Simulation summary

According to r2SCAN, PtCoNiCu3 (Cm) has a density of 11.54 g/cm³, a mean distance to the nearest neighbour of 2.467 Å, a lattice constant a of 5.242 Å, a lattice constant b of 8.496 Å, a lattice constant c of 6.641 Å and a β of the conventional cell of 101.5 °.
At the r2SCAN level, Ni2Pd2Au3In2 (Cm) shows a density of 13.37 g/cm³, a mean distance to the nearest neighbour of 2.743 Å, a lattice constant a of 8.534 Å, a lattice constant b of 4.072 Å, a lattice constant c of 8.455 Å and a β of the conventional cell of 103.3 °.
At the PBEsol level, Mg2NiTe3 (P6322) (remark: not the ground state; doubtful) shows a density of 5.893 g/cm³, a mean distance to the nearest neighbour of 2.827 Å, a lattice constant a of 7.101 Å, a lattice constant c of 6.326 Å, a mean distance from Mg to its 6 nearest neighbours of 2.868 Å and a mean distance from Ni to its 6 nearest neighbours of 2.807 Å.
According to HSE06, Ba4Si5Ge3 (R3) has a density of 4.806 g/cm³, a mean distance to the nearest neighbour of 2.760 Å, a lattice constant a of 9.589 Å, a lattice constant c of 11.81 Å, a mean distance from Si to its 3 nearest neighbours of 2.470 Å and a mean distance from Ge to its 3 nearest neighbours of 2.504 Å.
According to r2SCAN+D3(BJ), Sn5Ge3P8 (Cm) has a density of 4.448 g/cm³, a mean distance to the nearest neighbour of 2.411 Å, a lattice constant a of 13.21 Å, a lattice constant b of 7.611 Å, a lattice constant c of 9.024 Å and a β of the conventional cell of 119.3 °.
At the r2SCAN level, Ta2V2GaGe (C2/m) shows a density of 11.15 g/cm³, a mean distance to the nearest neighbour of 2.645 Å, a mean distance from Ga to its 6 nearest neighbours of 2.534 Å and a mean distance from Ge to its 6 nearest neighbours of 2.519 Å.
At the r2SCAN level, MgCu2GeO4 (I-4) shows a density of 5.054 g/cm³, a mean distance to the nearest neighbour of 1.877 Å, a lattice constant a of 4.603 Å, a lattice constant c of 8.933 Å and a mean distance from Cu to its 4 nearest neighbours of 2.101 Å.
According to HSE06, Cs2CdGeS3O (P1) has a density of 4.082 g/cm³, a mean distance to the nearest neighbour of 2.341 Å, a lattice constant a of 6.521 Å, a lattice constant b of 6.571 Å, a lattice constant c of 6.916 Å and a mean distance from O to its nearest neighbour of 1.743 Å.
According to r2SCAN, Nb3HfV2GeSi2 (Amm2) has a density of 7.921 g/cm³, a mean distance to the nearest neighbour of 2.573 Å, a lattice constant a of 3.511 Å, a lattice constant b of 11.78 Å, a lattice constant c of 6.976 Å and a mean distance from Hf to its 12 nearest neighbours of 2.897 Å.
According to r2SCAN, Cr2CuAgSbS6 (C2) has a density of 4.031 g/cm³, a mean distance to the nearest neighbour of 2.315 Å, a lattice constant a of 6.311 Å, a lattice constant b of 10.88 Å, a lattice constant c of 7.374 Å and a β of the conventional cell of 106.4 °.
According to r2SCAN, Zr6O3N (R3) has a density of 7.021 g/cm³, a mean distance to the nearest neighbour of 2.257 Å, a lattice constant a of 5.631 Å, a lattice constant c of 15.74 Å, a mean distance from O to its 6 nearest neighbours of 2.295 Å and a mean distance from N to its 6 nearest neighbours of 2.264 Å.
According to r2SCAN, TaMnFe2Co4As4 (Pm) has a density of 9.321 g/cm³, a mean distance to the nearest neighbour of 2.382 Å, a lattice constant a of 6.168 Å, a lattice constant b of 3.695 Å, a lattice constant c of 6.903 Å and a β of the conventional cell of 90.40 °.